Simulation summary

RPBE gives H diffusion along the Σ = 5 symmetrical [001] tilt boundary on the (310) plane in body-centred cubic Mo (remark: the same calculation in r2SCAN missed its lab check) a barrier to interstitial diffusion of H along [001] of 0.39 eV and a barrier to interstitial diffusion of H along [1-30] of 0.42 eV.